trigonal InAl2AsSb2 [P3m1], (11-20) surface plane, 8.7 Å thick layer by HSE06 -> valence band maximum below the vacuum level 5.28 eV
trigonal AgAlTe2 (silver aluminum telluride) [P3m1], (11-20) surface plane, 4.4 Å thick layer by GGA-PBEsol -> valence band maximum below the vacuum level 5.60 eV
alpha-PtO2 [P-3m1], sheet, 2 layers by LDA -> valence band maximum below the vacuum level 7.21 eV
WS2 (tungsten disulfide), sheet by GGA-PBE -> valence band maximum below the vacuum level 5.66 eV
monoclinic MnC2O6 [P21/c], sheet, 2-layer slab by LDA+U -> valence band maximum below the vacuum level 8.65 eV
monoclinic RbK5Cl6 [C2/m], (010) surface plane, 6.7 Å thick layer by GGA-PBE -> valence band maximum below the vacuum level 5.66 eV
trigonal lithium niobate, (11-20) surface plane, 5.2 Å thick layer by GGA-PBE -> valence band maximum below the vacuum level 6.32 eV
orthorhombic Cd3SSe2 [Imm2], (100) surface plane, 8.6 Å thick layer by GGA-PBE -> valence band maximum below the vacuum level 5.82 eV